Ca2IrZn6(0001) (P-3m1), 17.9 Å film by optPBE-vdW → work function 4.22 eV
Hf3Te2 (I4/mmm), sheet, 2 layers by vdW-DF3-opt2 → work function 4.25 eV